Calculated properties

Compound	Symmetry	System	Theory	Remark	Result
orthorhombic Cu$_3$Al	No. 59	free-standing 1.26 nm thick (100) film, a shorter than b, 6 atomic layers, 300 K, current along [001]	r2SCAN	not checked against measurements	ballistic conductance per width (Fermi level shifted by -0.2 eV) 12.4 G₀/nm; ballistic conductance per width (Fermi level shifted by -0.1 eV) 13.0 G₀/nm; ballistic conductance per width (Fermi level shifted by +0.1 eV) 14.6 G₀/nm; ballistic conductance per width (Fermi level shifted by +0.2 eV) 14.1 G₀/nm
tetragonal MoSi$_2$	No. 139	free-standing 1.13 nm thick (110) film, 5-atomic-layer slab, ordered Cl adsorption on the top side at a coverage of 5.6 × 10¹⁴ atoms/cm², conduction along [1$\bar{1}$0] at 300 K	PBEsol on rescaled r2SCAN geometries	not checked against measurements	ballistic conductance per width (Fermi level shifted by -0.2 eV) 5.03 G₀/nm; ballistic conductance per width (Fermi level shifted by -0.1 eV) 4.93 G₀/nm; ballistic conductance per width (Fermi level shifted by +0.1 eV) 5.79 G₀/nm; ballistic conductance per width (Fermi level shifted by +0.2 eV) 5.99 G₀/nm
trigonal Pd$_2$Al$_3$	No. 164	free-standing 1.9 nm thick (10-10) film, conduction along [0001] at 300 K, 16 layers of atoms, each face ending in aluminum	PBEsol on rescaled r2SCAN geometries	not checked against measurements	ballistic conductance per width 8.56 G₀/nm; ballistic conductance per cross-sectional area 0.350 ×10¹⁵ S/m²; ratio to the bulk's ballistic conductance per area 0.760; ratio to the bulk's conductivity (at the same constant relaxation time) 0.688
tetragonal W$_2$N	No. 141	free-standing 0.38 nm thick (101) film, 6 atomic planes, top and bottom surfaces W-terminated, each truncated 0.94 Å outside the adjacent N/W plane, at 300 K with current in the [1$\bar{1}$$\bar{1}$] direction	RPBE on rescaled r2SCAN geometries	not checked against measurements	ballistic conductance per width 5.20 G₀/nm; ballistic conductance per cross-sectional area 1.06 ×10¹⁵ S/m²; ratio to the bulk's ballistic conductance per area 1.30; ratio to the bulk's conductivity (at the same constant relaxation time) 0.896
orthorhombic PdSi	No. 62	free-standing 0.61 nm thick (001) film, 8 atomic layers thick, terminated on each side by Si 0.73 Å above the next Pd plane before relaxation, current in the [010] direction at 300 K	RPBE on rescaled r2SCAN geometries	not checked against measurements	ballistic conductance per width 6.34 G₀/nm; ballistic conductance per cross-sectional area 0.791 ×10¹⁵ S/m²; ratio to the bulk's ballistic conductance per area 1.63; ratio to the bulk's conductivity (at the same constant relaxation time) 1.38
cubic CoSi	No. 198	free-standing 0.76 nm thick (111) film, 12-layer film with dissimilar terminations: Co on top, cut 0.71 Å above the Si layer below it, 3 H/nm² ordered on the top surface, at 300 K with current in the [1$\bar{2}$1] direction	RPBE on rescaled r2SCAN geometries	not checked against measurements; functionals differ widely on its moments	ballistic conductance per width (Fermi level shifted by -0.2 eV) 1.59 G₀/nm; ballistic conductance per width (Fermi level shifted by -0.1 eV) 2.12 G₀/nm; ballistic conductance per width (Fermi level shifted by +0.1 eV) 2.58 G₀/nm; ballistic conductance per width (Fermi level shifted by +0.2 eV) 1.61 G₀/nm
tetragonal TaAs	No. 109	free-standing 1.17 nm thick (001) film, thickness: 8 atomic layers, termination: asymmetric (Ta on top), top-side adsorbate: ordered N at 8.4 atoms/nm², temperature: 300 K, transport axis: in-plane <100> with the lower conductance	r2SCAN	not checked against measurements	ballistic conductance per width (Fermi level shifted by -0.2 eV) 6.62 G₀/nm; ballistic conductance per width (Fermi level shifted by -0.1 eV) 6.69 G₀/nm; ballistic conductance per width (Fermi level shifted by +0.1 eV) 3.48 G₀/nm; ballistic conductance per width (Fermi level shifted by +0.2 eV) 2.78 G₀/nm
hexagonal VSi$_2$	No. 180	free-standing 1.05 nm thick (0001) film, 5-layer slab at 300 K, current in the [11$\bar{2}$0] direction	r2SCAN	not checked against measurements; magnetic here, unlike the bulk, perhaps spuriously	ballistic conductance per width (Fermi level shifted by -0.2 eV) 3.17 G₀/nm; ballistic conductance per width (Fermi level shifted by -0.1 eV) 3.13 G₀/nm; ballistic conductance per width (Fermi level shifted by +0.1 eV) 4.13 G₀/nm; ballistic conductance per width (Fermi level shifted by +0.2 eV) 4.72 G₀/nm
tetragonal WSi$_2$	No. 139	free-standing 1.14 nm thick (110) film, 5-atomic-layer slab, ordered O adsorption on the top side at a coverage of 5.6 × 10¹⁴ atoms/cm², conduction along [1$\bar{1}$$\bar{1}$] at 300 K	PBEsol on rescaled r2SCAN geometries	not checked against measurements	ballistic conductance per width (Fermi level shifted by -0.2 eV) 6.65 G₀/nm; ballistic conductance per width (Fermi level shifted by -0.1 eV) 6.23 G₀/nm; ballistic conductance per width (Fermi level shifted by +0.1 eV) 5.24 G₀/nm; ballistic conductance per width (Fermi level shifted by +0.2 eV) 4.66 G₀/nm
cubic Ni	No. 225	free-standing 1.2 nm thick (111) film, 6-layer slab at 300 K, current in the [1$\bar{2}$1] direction	PBEsol	not checked against measurements	ballistic conductance per width 24.2 G₀/nm; ballistic conductance per cross-sectional area 1.56 ×10¹⁵ S/m²; ratio to the bulk's ballistic conductance per area 0.824; ratio to the bulk's conductivity (at the same constant relaxation time) 0.837; share of the ballistic conductance in the majority spin channel 32 %
Cu2Al3	P-3m1	free-standing 2 nm thick (0001) film, 20 atomic layers, both faces Al-terminated and cut 0.95 Å above the next Cu layer, 300 K, current along [1-100]	PBEsol on rescaled r2SCAN geometries	not checked against measurements; run without spin, though it may be magnetic	ballistic conductance per width 15.8 G₀/nm; ballistic conductance per cross-sectional area 0.612 ×10¹⁵ S/m²; ratio to the bulk's ballistic conductance per area 1.04; ratio to the bulk's conductivity (at the same constant relaxation time) 0.888
cubic Al$_2$Sc	No. 227	free-standing 0.69 nm thick (100) film, 7 atomic layers, Al-terminated on both faces, 300 K, current along the less conductive in-plane <110> axis	PBEsol on rescaled r2SCAN geometries	not checked against measurements; the relaxation wasn't fully converged; functionals differ widely on its moments	ballistic conductance per width (Fermi level shifted by -0.2 eV) 3.96 G₀/nm; ballistic conductance per width (Fermi level shifted by -0.1 eV) 3.18 G₀/nm; ballistic conductance per width (Fermi level shifted by +0.1 eV) 3.72 G₀/nm; ballistic conductance per width (Fermi level shifted by +0.2 eV) 2.39 G₀/nm
Al3Hf	I4/mmm	free-standing 1.99 nm thick (001) film, D022 structure, 9 atomic layers, both faces Al-terminated, 300 K, current along [010]	r2SCAN	not checked against measurements	ballistic conductance per width (Fermi level shifted by -0.2 eV) 9.99 G₀/nm; ballistic conductance per width (Fermi level shifted by -0.1 eV) 9.88 G₀/nm; ballistic conductance per width (Fermi level shifted by +0.1 eV) 10.5 G₀/nm; ballistic conductance per width (Fermi level shifted by +0.2 eV) 10.8 G₀/nm
cubic OsAl	No. 221	free-standing 1.48 nm thick (110) film, 7-layer slab at 300 K, current in the [001] direction	PBEsol + non-self-consistent spin-orbit coupling on rescaled r2SCAN geometries	not checked against measurements	ballistic conductance per width 20.0 G₀/nm; ballistic conductance per cross-sectional area 1.05 ×10¹⁵ S/m²; ratio to the bulk's ballistic conductance per area 0.864; ratio to the bulk's conductivity (at the same constant relaxation time) 0.600
cubic Mo$_3$Si	No. 223	free-standing 0.18 nm thick (100) film, 1-atomic-layer film, top and bottom Mo/Si-terminated, 300 K, current along whichever in-plane ⟨100⟩ axis conducts more	RPBE on rescaled r2SCAN geometries	not checked against measurements; partly reconstructed from the ideal cut; functionals differ widely on its moments; very sensitive to the Fermi level	ballistic conductance per width 0.515 G₀/nm; ballistic conductance per cross-sectional area 0.216 ×10¹⁵ S/m²; ratio to the bulk's ballistic conductance per area 0.269; ratio to the bulk's conductivity (at the same constant relaxation time) 0.252; share of the ballistic conductance in the better-conducting spin channel 50 %
hexagonal WC	No. 187	free-standing 0.71 nm thick (0001) film, 5 atomic layers thick, W-terminated top and bottom, top side covered with 6.8 ordered H adatoms per nm², current in the [11$\bar{2}$0] direction at 300 K	RPBE on rescaled r2SCAN geometries	not checked against measurements	ballistic conductance per width 5.98 G₀/nm; ballistic conductance per cross-sectional area 0.649 ×10¹⁵ S/m²; ratio to the bulk's ballistic conductance per area 2.36; ratio to the bulk's conductivity (at the same constant relaxation time) 1.81; ratio to the clean film's ballistic conductance (along the same crystal direction) 1.15
NbSi2	P6222	free-standing 0.79 nm thick (10-10) film, 11 atomic layers, both faces Si-terminated and cut 0.66 Å above the next Si layer, 300 K, current along [0001]	r2SCAN	not checked against measurements	ballistic conductance per width 3.84 G₀/nm; ballistic conductance per cross-sectional area 0.379 ×10¹⁵ S/m²; ratio to the bulk's ballistic conductance per area 1.12; ratio to the bulk's conductivity (at the same constant relaxation time) 0.491
tetragonal Ta$_2$Si	No. 140	free-standing 0.73 nm thick (110) film, 7 atomic layers thick, terminated on each side by Ta 0.75 Å above the next Si plane before relaxation, current in the [1$\bar{1}$$\bar{1}$] direction at 300 K	RPBE on rescaled r2SCAN geometries	not checked against measurements	ballistic conductance per width (Fermi level shifted by -0.2 eV) 6.16 G₀/nm; ballistic conductance per width (Fermi level shifted by -0.1 eV) 5.20 G₀/nm; ballistic conductance per width (Fermi level shifted by +0.1 eV) 5.93 G₀/nm; ballistic conductance per width (Fermi level shifted by +0.2 eV) 5.61 G₀/nm
hexagonal Co	No. 194	free-standing 1.1 nm thick (11-20) film, 9-layer slab at 300 K, current in the [0001] direction	RPBE on rescaled PBEsol geometries	not checked against measurements; a lower magnetic state may have been missed	ballistic conductance per width (Fermi level shifted by -0.2 eV) 14.5 G₀/nm; ballistic conductance per width (Fermi level shifted by -0.1 eV) 14.6 G₀/nm; ballistic conductance per width (Fermi level shifted by +0.1 eV) 15.5 G₀/nm; ballistic conductance per width (Fermi level shifted by +0.2 eV) 16.0 G₀/nm
cubic OsSi	No. 221	free-standing 1.78 nm thick (111) film, conduction along [10$\bar{1}$] at 300 K, 21 layers of atoms, each face ending in silicon	r2SCAN	not checked against measurements	ballistic conductance per width (Fermi level shifted by -0.2 eV) 12.1 G₀/nm; ballistic conductance per width (Fermi level shifted by -0.1 eV) 11.9 G₀/nm; ballistic conductance per width (Fermi level shifted by +0.1 eV) 9.54 G₀/nm; ballistic conductance per width (Fermi level shifted by +0.2 eV) 8.33 G₀/nm
trigonal Ni$_2$Al$_3$	No. 164	free-standing 1.2 nm thick (11-20) film, 6-layer slab at 300 K, current in the [1$\bar{1}$00] direction	PBEsol on rescaled r2SCAN geometries	not checked against measurements	ballistic conductance per width (Fermi level shifted by -0.2 eV) 9.69 G₀/nm; ballistic conductance per width (Fermi level shifted by -0.1 eV) 8.89 G₀/nm; ballistic conductance per width (Fermi level shifted by +0.1 eV) 9.11 G₀/nm; ballistic conductance per width (Fermi level shifted by +0.2 eV) 9.67 G₀/nm
tetragonal Os$_2$Al$_3$	No. 139	free-standing 2.12 nm thick (001) film, 15 atomic layers thick, terminated on each side by Al 1.26 Å above the next Os plane before relaxation, current in the [010] direction at 300 K	PBEsol + non-self-consistent spin-orbit coupling on rescaled r2SCAN geometries	not checked against measurements	ballistic conductance per width 14.7 G₀/nm; ballistic conductance per cross-sectional area 0.538 ×10¹⁵ S/m²; ratio to the bulk's ballistic conductance per area 0.951; ratio to the bulk's conductivity (at the same constant relaxation time) 1.13
tetragonal Ru$_2$Al$_3$	No. 139	free-standing 2.86 nm thick (001) film, 20 atomic layers thick, terminated on each side by Al 1.26 Å above the next Ru plane before relaxation, current in the [010] direction at 300 K	RPBE on rescaled r2SCAN geometries	not checked against measurements	ballistic conductance per width (Fermi level shifted by -0.2 eV) 21.0 G₀/nm; ballistic conductance per width (Fermi level shifted by -0.1 eV) 19.1 G₀/nm; ballistic conductance per width (Fermi level shifted by +0.1 eV) 16.7 G₀/nm; ballistic conductance per width (Fermi level shifted by +0.2 eV) 15.6 G₀/nm
cubic Al	No. 225	free-standing 0.69 nm thick (111) film, 3-layer slab at 300 K, current in the [1$\bar{2}$1] direction	RPBE on rescaled r2SCAN geometries	not checked against measurements	ballistic conductance per width (Fermi level shifted by -0.1 eV) 11.6 G₀/nm
TiAl	P4/mmm	free-standing 1.85 nm thick (111) film, indices of the four-atom cell, 8 atomic layers, 300 K, current along [1-10]	PBEsol on rescaled r2SCAN geometries	not checked against measurements; a lower magnetic state may have been missed; functionals differ widely on its moments	ballistic conductance per width 14.2 G₀/nm; ballistic conductance per cross-sectional area 0.599 ×10¹⁵ S/m²; ratio to the bulk's ballistic conductance per area 0.676; ratio to the bulk's conductivity (at the same constant relaxation time) 0.457; share of the ballistic conductance in the majority spin channel 46 %
cubic PtAl$_2$	No. 225	free-standing 2.29 nm thick (110) film, 11-layer slab at 300 K, current in the [1$\bar{1}$0] direction	RPBE on rescaled r2SCAN geometries	not checked against measurements	ballistic conductance per width 20.1 G₀/nm; ballistic conductance per cross-sectional area 0.668 ×10¹⁵ S/m²; ratio to the bulk's ballistic conductance per area 0.772; ratio to the bulk's conductivity (at the same constant relaxation time) 0.607
hexagonal Ti	No. 194	free-standing 0.51 nm thick (10-10) film, 4 atomic planes, top and bottom Ti-terminated and truncated 0.85 Å above the next plane, [0001] transport at 300 K	RPBE on rescaled r2SCAN geometries	not checked against measurements; a lower magnetic state may have been missed; functionals differ widely on its moments	ballistic conductance per width (Fermi level shifted by -0.2 eV) 6.87 G₀/nm; ballistic conductance per width (Fermi level shifted by -0.1 eV) 6.53 G₀/nm; ballistic conductance per width (Fermi level shifted by +0.1 eV) 5.93 G₀/nm; ballistic conductance per width (Fermi level shifted by +0.2 eV) 5.34 G₀/nm
cubic RuSi	No. 221	free-standing 3.06 nm thick (100) film, conduction along [010] at 300 K, 21 layers of atoms, each face ending in silicon	PBEsol + non-self-consistent spin-orbit coupling on rescaled r2SCAN geometries	not checked against measurements	ballistic conductance per width 18.8 G₀/nm; ballistic conductance per cross-sectional area 0.477 ×10¹⁵ S/m²; ratio to the bulk's ballistic conductance per area 1.09; ratio to the bulk's conductivity (at the same constant relaxation time) 0.669
hexagonal Os	No. 194	free-standing 1.08 nm thick (0001) film, 5-atomic-layer slab, ordered F adsorption on the top side at a coverage of 7.7 × 10¹⁴ atoms/cm², conduction along [1$\bar{1}$00] at 300 K	r2SCAN	not checked against measurements	ballistic conductance per width 17.6 G₀/nm; ballistic conductance per cross-sectional area 1.26 ×10¹⁵ S/m²; ratio to the bulk's ballistic conductance per area 1.12; ratio to the bulk's conductivity (at the same constant relaxation time) 0.802; ratio to the clean film's ballistic conductance (along the same crystal direction) 0.809
Pt2Si	I4/mmm	free-standing 1.43 nm thick (112) film, 7 atomic layers, 300 K, current along [1-10]	RPBE on rescaled r2SCAN geometries	not checked against measurements	ballistic conductance per width (Fermi level shifted by -0.2 eV) 7.38 G₀/nm; ballistic conductance per width (Fermi level shifted by -0.1 eV) 7.29 G₀/nm; ballistic conductance per width (Fermi level shifted by +0.1 eV) 7.57 G₀/nm; ballistic conductance per width (Fermi level shifted by +0.2 eV) 7.38 G₀/nm
tetragonal CuAl$_2$	No. 140	free-standing 1.12 nm thick (101) film, 18-atomic-layer slab, both surfaces Al-terminated, unrelaxed spacing of 0.34 Å to the subsurface Cu layer, ordered O adlayer (4.3 atoms/nm²) on the top surface, T = 300 K, transport along [010]	RPBE on rescaled r2SCAN geometries	not checked against measurements	ballistic conductance per width 7.59 G₀/nm; ballistic conductance per cross-sectional area 0.513 ×10¹⁵ S/m²; ratio to the bulk's ballistic conductance per area 0.544; ratio to the bulk's conductivity (at the same constant relaxation time) 0.292
cubic TaC	No. 225	free-standing 1.34 nm thick (100) film, 6-layer slab at 300 K, current in the [011] direction	r2SCAN	not checked against measurements	ballistic conductance per width 16.9 G₀/nm; ballistic conductance per cross-sectional area 0.977 ×10¹⁵ S/m²; ratio to the bulk's ballistic conductance per area 0.910; ratio to the bulk's conductivity (at the same constant relaxation time) 0.837